Calculated properties

Calculations on WP2 (C2/m) (+1.12% shear strain between [010] and [100]) with r²SCAN yield a density of states N(E) averaged over approximately E<sub>F</sub> ± 0.2 eV of 0.271 states/eV per atom, a ΔE vs. the undeformed cell of 0.701 meV/atom and a shear stress component of 1.359 GPa.
With LDA, we obtain for Ru4IrCo (P3m1) (-1.6% uniaxial strain along [11-20]) a net magnetic moment μ of 0.18 Bohr magnetons per atom.